Simulation summary

NiCoRu (P3m1) / PBEsol / heat of formation: 0.12 eV/atom